Simulation summary

Ir(111), with a quarter layer of O in fcc hollows (2×2), C atom (in CH3; bonded to 3 H, and to Ir of the surface; one of 2 alike) of reacted GaMe3 (split into CH3Ga (on Ir) and 2 × CH3 (on Ir)), coverage 0.98 per nm²
functional: PBEsol ΔSCF on r²SCAN+rVV10 geometries
remark: its lab check passed, but had no case like this; other products may be lower
BE(C 1s) relative to the Fermi edge with single-line experimental calibration: 282.79 eV

hydroxylated MgO(111), with 13.1 bridging OH per nm², after adsorbing 1.1 HF per nm², 0.92 nm² cell
functional: r²SCAN+rVV10
remark: a rebuilt layer, which a real surface needn't reach; from a provisional projection
bond-averaged H-O ICOHP for added H atoms with O coordination number 1: -9.08 eV
⟨ICOBI⟩(H–O), added H, CN_O = 1: 0.83

the aqueous equilibrium [In(C6H4O2)(H2O)4]⁺ + C6H4O2²⁻ ⇌ [In(C6H4O2)2(H2O)2]⁻ + 2 H2O, ligand, in any protonation state: catecholate
functional: PBE0-D3(BJ)/SMD//B3LYP-D4 with 12 explicit outer waters
remark: the same calculation in ωB97M-V/SMD missed its lab check; the method's mean absolute error on like measurements is 2.2 log units
log10 of the association constant at 25 °C: 14.2

Si-Si bond scission by HF₂⁻(aq) at the SiH₂-SiH₂ unit of cyclo-SiH₂(SiH₂)₃ (a molecular model of a-Si), 3 further explicit waters, etchant at 1 mol/L, associative path
functional: ωB97M-V/C-PCM//B3LYP-D4
remark: this method missed its lab check; the change with temperature is unreliable
log10 of the Eyring rate constant per bond (s⁻¹) at 80 °C and 1 M etchant: 3.2

h-boron nitride (P6₃/mmc), point defect Ce_B
functional: HSE06 hybrid DFT
remark: less sure for a partly filled d or f shell; the host's gap may be too narrow; not checked against measurements
trap level Et − Ev (0/+1): 2.19 eV
donor ionization energy (0/+1): 3.32 eV
acceptor ionization energy (−1/0): 4.92 eV
trap depth Ec − Et (−1/0): 0.59 eV

diffusion of the Al self-interstitial along the coincidence interface of Al3Sc(111) with Si-terminated 3C-SiC(111), matched at 4:13 surface cells, rotated by 13.9°, SiC strained by 4.1% and 4.1%
functional: DFT (PBEsol)
remark: the same calculation in r2SCAN missed its lab check; an idealized interface; metastable, as the host can rebuild around the defect
activation energy for migration along [101̄]: 0.54 eV
activation energy for migration along [1̄21̄]: 0.54 eV
lowest activation energy for migration along the boundary minus that in the bulk: 0.50 eV
migration barrier in the easiest direction minus the bulk's, plus the segregation energy: -0.72 eV

Sn replacing Ga near the interface of an amorphous HfO₂ layer on amorphous InGaZnO₄, 3.3 Å into the amorphous InGaZnO4 from interface 1, at a site bonded to 4 O, Fermi level at the VBM of amorphous InGaZnO4, against grey Sn and α-Ga
functional: HSE06 hybrid DFT
remark: one site in one model; includes a wider rearrangement of the stack; not converged with the cell's size; a hybrid's energy for a metal is a doubtful reference; not checked against measurements
formation energy of the +1 charge state: -1.54 eV

gaseous Hf(OSi(NH2)3)(CH3O)(MeCp)2
functional: ωB97X-D3(BJ)
electric dipole moment: 1.40 D

an extra O atom in amorphous TiN, mean over cells, without zero-point energy
functional: RPBE on rescaled r²SCAN geometries
remark: not checked against measurements; a most stable site has a host atom moved to another place, and a lower one may have been missed; leaves out a cell with no converged saddle; for H in metallic glasses such barriers are mostly above the measured ones; a learned potential made the glass
activation energy for diffusion: 3.32 eV

bond-breaking step that turns adsorbed CH₂NCH into adsorbed CH₂NC plus hydrogen adatom on Ni/Si-terminated NiSi(111)
functional: rev-vdW-DF2
remark: this method missed its lab check
forward activation barrier from the adsorbed reactant: 1.09 eV

HZO (Pc), point defect C_O, polar orthorhombic phase, Hf and Zr in alternate (001) planes, charge +2, at a 4-fold site of O, C1 symmetry, local vibrational mode: the highest of 2, mainly a stretch of O-C
functional: HSE06 at r²SCAN's lattice
remark: its lab check passed, but had no case like this
harm. freq.: 918 cm-1

amorphous gallium-zinc oxide (1:2 Ga:Zn), O atom (neighbours Ga at 1.88 Å (which has 4 O), Zn at 1.95 Å (4 O), Zn at 1.99 Å (4 O)), defect-free, quenched sample 2
functional: HSE06 ΔSCF on r²SCAN geometries
remark: not checked against measurements; a learned potential made the glass
O 1s chemical shift in binding energy, referenced to the average of all O sites in the defect-free film: -0.62 eV

gaseous Ti(OEt), name: ethoxotitanium
functional: ωB97M-V//ωB97X-D3(BJ)
contribution of titanium 4s atomic orbitals to the molecular orbital holding the excess electron in the relaxed anion: 78 %
proportion of the additional electron's orbital in the relaxed negative ion not described by the free atoms' occupied shells: 17 %
RMS radius of the excess-electron orbital in the relaxed anion: 2.7 Å

zinc-blende cadmium(II) sulfide, point defect Fᵢ
functional: HSE06 hybrid DFT
remark: a lower state may be missing; this method missed its lab check
trap level Et − Ev (−1/+1): 0.51 eV
trap depth Ec − Et (−1/+1): 1.60 eV

aqueous process yielding Si(NH₂)₃(OC(O)(CH₃)) + SiH₃(NH₂) from CH₃COOH + Si(NH₂)₃(NHSiH₃), undissociated molecules at 1 mol/L in pure water, no explicit solvent
functional: ωB97M-V/SMD//B3LYP-D4
remark: checked against only a few measurements
free energy of reaction ΔGr (T = 25 °C): -27.1 kJ/mol
Eel(products) − Eel(reactants): -20.6 kJ/mol

gas-phase proton-transfer reaction MoOCl₄ + N₂H₄ → MoO(NH₂NH)Cl₃ + HCl
functional: transition-state theory with Eckart tunneling on r²SCAN-D4//ωB97X-D3(BJ)
remark: the same calculation in ωB97M-V missed its lab check on rates; overstated, as the saddle lies below the reactants
log10(k∞/cm³ molecule⁻¹ s⁻¹) at 100 °C: -10.4
log10(k∞/cm³ molecule⁻¹ s⁻¹) at 200 °C: -11.3
log10(k∞/cm³ molecule⁻¹ s⁻¹) at 300 °C: -11.9
log10(k∞/cm³ molecule⁻¹ s⁻¹) at 400 °C: -12.3